## Nb2Cd3Ir3 in R-3m, 1/1 SL
optPBE-vdW results
density of states within about 0.4 eV of the Fermi level: 0.815 states/eV per atom